compound & symmetry & method & remark & result \\
\hline
PaCo$_2$Zn & Fm$\bar{3}$m & DFT (r2SCAN) & - & average volume per atom 15.5 Å³ per atom \\
Na$_2$Ni$_3$O$_7$ & P$\bar{1}$ & DFT (PBEsol) & - & calculated electronic band gap 0.62 eV \\
Sc5Ti3N8 & R-3m & r²SCAN+rVV10 & - & crystal density 4.76 g/cm3; formation energy with respect to competing phases 4 meV per atom; cohesive energy (E$_{coh}$) 6.81 eV/atom; density of states at the Fermi level 0.27 per eV per atom \\
Sr2IrSi & R3m & r²SCAN+rVV10 & - & net spin moment 0.00 μB per atom \\
EuGe$_{26}$Si$_{26}$Se & R3m & DFT (r2SCAN) & the magnetic order is undecided & net spin moment 0.00 μB per atom \\
GeSi$_2$O$_6$ & P3$_2$ & DFT (r2SCAN) & - & ΔH$_f$ -2.59 eV/atom \\
Ta$_4$Pd$_2$C$_3$ & P$\bar{3}$m1 & DFT (r2SCAN) & - & net spin moment 0.00 μB per atom \\
AgIn$_3$Te$_2$Se$_3$ & P1 & G0W0 with spin-orbit coupling & - & calculated electronic band gap 1.51 eV \\